* amorphous HfO$_{2}$/amorphous InGaZnO$_{4}$ heterostructure, Ga atom (bonded to 5 O at 1.83 to 2.04 Å; 2.6 Å from the defect's centre; 1.0 Å into the amorphous InGaZnO4 from the interface) at interstitial H (charge +1; 0.5 Å into the amorphous HfO2 from the interface) in a stack: r²SCAN ΔSCF on HSE06 geometries (remark: atoms' shifts narrowly missed their lab check; one small model of the interface) Ga 2p core-level shift with respect to the mean binding energy in the interior of a-InGaZnO$_{4}$ without the defect 0.09 eV
* amorphous InGaZnO4 of low density (5.53 g/cm³), Ga atom (neighbours O at 1.84, 1.86, 1.86 and 1.87 Å; nearest metal In at 3.01 Å; 2.39 Å from the defect) at interstitial H (charge +1; as a hydroxyl; nearest metals Ga at 2.4 Å, Ga at 2.5 Å, In at 2.7 Å, Ga at 2.8 Å and In at 3.5 Å): HSE06 ΔSCF on r²SCAN geometries (remark: not checked against measurements; a learned potential made the glass; without the cell's charged background, about 0.2 eV higher per unit of positive charge) Ga 2p XPS binding energy shift vs. the mean over Ga atoms in the defect-free film 0.39 eV
* amorphous multicomponent oxide with In, Ga and Zn cations in a mole ratio of 10:1:1, Ga atom (neighbours O at 1.86, 1.87, 1.90, 2.00 and 2.12 Å; nearest metal In at 3.05 Å), quenched structure 1, no defects: LAK ΔSCF on r²SCAN geometries (remark: not checked against measurements; a learned potential made the glass) Ga 2p XPS binding energy shift vs. the mean over Ga atoms in the defect-free film 0.00 eV
* cubic GaAs, H interstitial, charge -1, atom: Ga with 1 H at 1.66 Å and 4 As at 2.44 to 2.91 Å, 1.7 Å from the defect: HSE06 ΔSCF on r²SCAN geometries (remark: such values missed their lab check, which had only other elements; one k-point can split like atoms by about 0.3 eV) ΔE$_{B}$(Ga 2p) relative to the perfect crystal -0.74 eV
* tetragonal rutile SnO$_{2}$, Ga-vacancy pair (Ga$_{\mathrm{Sn}}$–V$_{\mathrm{O}}$), charge +1, atom: Ga with 5 O at 1.84 to 1.98 Å, part of the defect: PBEsol ΔSCF on r²SCAN geometries (remark: such values missed their lab check, which had only other elements) Ga 2p core-level binding energy shift relative to substitutional Ga on the Sn site in charge state -1 0.88 eV
* amorphous GaZnO_x (Ga/Zn = 2/1), Ga atom (neighbours O at 1.83, 1.85 and 1.89 Å; H at 1.57 Å; nearest metal Ga at 3.00 Å; 1.57 Å from the defect) at an O vacancy holding one H (charge +1; as H on metal; the missing O was bonded to 2 Ga and 2 Zn; nearest metals Ga at 1.8 Å, Zn at 2.1 Å, Ga at 2.4 Å, Zn at 2.6 Å and Ga at 3.4 Å): HSE06 ΔSCF on r²SCAN geometries (remark: not checked against measurements; a learned potential made the glass; without the cell's charged background, about 0.2 eV higher per unit of positive charge) Ga 2p XPS binding energy shift vs. the mean over Ga atoms in the defect-free film -0.11 eV
* amorphous multicomponent oxide with In, Ga and Zn cations in a mole ratio of 1:3:2, Ga atom (with a share of the trapped electrons; neighbours O at 1.89, 1.91, 2.04 and 2.10 Å; nearest metal Ga at 2.45 Å; 2.42 Å from the defect) at interstitial H (charge -1; as a hydroxyl; nearest metals Ga at 2.4 Å, Zn at 2.7 Å, Ga at 2.9 Å, In at 3.1 Å and In at 3.2 Å): LAK ΔSCF on r²SCAN geometries (remark: not checked against measurements; a learned potential made the glass; metals trap two of the electrons, and in HSE06 such forms are almost never as stable as charge +1; includes a lasting rearrangement of the glass; without the cell's charged background, about 0.2 eV higher per unit of positive charge) Ga 2p XPS binding energy shift vs. the mean over Ga atoms in the defect-free film -0.32 eV
* amorphous In-Ga-Zn oxide (In:Ga:Zn = 1:2:1), Ga atom (neighbours O at 1.82, 1.85, 1.88 and 1.91 Å; nearest metal Ga at 2.74 Å), defect-free, quenched sample 1: r²SCAN ΔSCF (remark: not checked against measurements; a learned potential made the glass) Ga 2p XPS binding energy shift vs. the mean over Ga atoms in the defect-free film 0.08 eV
* amorphous multicomponent oxide with In, Ga and Zn cations in a mole ratio of 1:1:4, Ga atom (with a share of the trapped electrons; neighbours O at 1.89, 1.91 and 1.94 Å; nearest metal Zn at 2.93 Å; 2.48 Å from the defect) at interstitial H (charge -1; as a hydroxyl; nearest metals Ga at 2.5 Å, In at 2.5 Å, In at 2.6 Å, In at 2.7 Å and Zn at 2.8 Å): r²SCAN ΔSCF (remark: not checked against measurements; a learned potential made the glass; it may ionize in a larger cell; metals trap two of the electrons, and in HSE06 such forms are almost never as stable as charge +1; includes a lasting rearrangement of the glass; without the cell's charged background, about 0.2 eV higher per unit of positive charge) Ga 2p XPS binding energy shift vs. the mean over Ga atoms in the defect-free film -1.20 eV
* amorphous multicomponent oxide with In, Ga and Zn cations in a mole ratio of 1:1:2, Ga atom (with a share of the trapped electrons; neighbours O at 1.83, 1.85 and 1.87 Å; nearest metal Ga at 2.56 Å; 1.56 Å from the defect) at an O vacancy (charge 0; the missing O was bonded to 1 In and 2 Ga; nearest metals Ga at 1.5 Å, Ga at 1.6 Å, In at 2.3 Å, Zn at 3.1 Å and Ga at 3.4 Å): LAK ΔSCF on r²SCAN geometries (remark: not checked against measurements; a learned potential made the glass) Ga 2p XPS binding energy shift vs. the mean over Ga atoms in the defect-free film -0.39 eV
* amorphous GaZnO_x (Ga/Zn = 5/1), Ga atom (neighbours O at 1.81, 1.86, 1.90, 1.91 and 2.10 Å; nearest metal Ga at 2.90 Å), quenched structure 2, no defects: HSE06 ΔSCF on r²SCAN geometries (remark: not checked against measurements; a learned potential made the glass) Ga 2p XPS binding energy shift vs. the mean over Ga atoms in the defect-free film -0.03 eV
* Ga$_{2}$O$_{3}$ in the amorphous phase, Ga atom (neighbours O at 1.87, 1.90, 1.91, 1.96 and 1.99 Å; nearest metal Ga at 2.88 Å), quenched structure 2, no defects: HSE06 ΔSCF on r²SCAN geometries (remark: not checked against measurements; a learned potential made the glass) Ga 2p XPS binding energy shift vs. the mean over Ga atoms in the defect-free film -0.06 eV
* amorphous In-Ga oxide (In:Ga = 3:1), Ga atom (with a share of the trapped electrons; neighbours O at 1.85, 1.93 and 1.94 Å; nearest metal In at 2.71 Å; 1.51 Å from the defect) at an O vacancy (charge 0; the missing O was bonded to 1 In and 2 Ga; nearest metals Ga at 1.5 Å, In at 1.9 Å, Ga at 2.4 Å, Ga at 2.7 Å and Ga at 3.5 Å): HSE06 ΔSCF on r²SCAN geometries (remark: not checked against measurements; a learned potential made the glass) Ga 2p XPS binding energy shift vs. the mean over Ga atoms in the defect-free film -0.67 eV
* CuAu-I ordered InGaAs$_{2}$ [P$\bar{4}$m2], vacancy-H pair (V$_{\mathrm{As}}$–H$_{\mathrm{i}}$), In and Ga in alternate (001) planes (the real alloy is mostly random), charge +2, atom: Ga with 3 As at 2.40 to 2.41 Å, 3.1 Å from the defect: HSE06 ΔSCF on r²SCAN geometries (remark: such values missed their lab check, which had only other elements; one k-point can split like atoms by about 0.3 eV) ΔE$_{B}$(Ga 2p) relative to the perfect crystal 0.95 eV
* amorphous InGaO_x (In/Ga = 1/1), Ga atom (neighbours O at 1.80, 1.83 and 1.86 Å; H at 1.70 Å; nearest metal Ga at 3.18 Å; 1.7 Å from the defect) at an O vacancy holding two H (charge +2; as one H on metal and a hydroxyl; the missing O was bonded to 1 In and 2 Ga; nearest metals Ga at 1.8 Å, Ga at 1.9 Å, In at 2.4 Å, Ga at 3.4 Å and In at 3.8 Å): LAK ΔSCF on r²SCAN geometries (remark: not checked against measurements; a learned potential made the glass; without the cell's charged background, about 0.2 eV higher per unit of positive charge) Ga 2p XPS binding energy shift vs. the mean over Ga atoms in the defect-free film 0.77 eV
* SiO2 on the polar faces of GaN, Ga atom (bonded to 4 N at 1.94 to 1.97 Å; 3.0 Å from the defect's centre; 5.9 Å into the GaN from the interface at the Ga face (0001) of GaN) at interstitial H (charge +1; 4.7 Å into the GaN from the interface at the Ga face (0001) of GaN) in a stack: r²SCAN ΔSCF on HSE06 geometries (remark: atoms' shifts narrowly missed their lab check; one small model of the interface) Ga 2p core-level shift relative to the mean binding energy inside defect-free GaN 0.38 eV